| crystal | space group | functional | atomic volume [Å³ per atom] |
|---|---|---|---|
| NdWN3 | Pna21 | HSEsol | 12.3 |